Calculated properties

Compound  Symmetry  System  Functional  Smallest ħω of the three localized C modes in a rigid host lattice [meV]  Energy quantum of the second-highest of the three localised carbon vibrations with the host held fixed [meV]  Highest vibrational mode energy ħω of C (host atoms fixed) [meV]
niobium nitride (Nb₂N)  P3̄1m  Cᵢ center, most stable site, C replaces N and kicks it off its lattice site, C bonded to 6 Nb, displaced N off-lattice  DFT (r2SCAN)  76  78  80
tantalum nitride (Ta₂N)  P3̄1m  Cᵢ center, most stable site, C replaces N and kicks it off its lattice site, C bonded to 6 Ta, displaced N off-lattice  DFT (r2SCAN)  82  83  86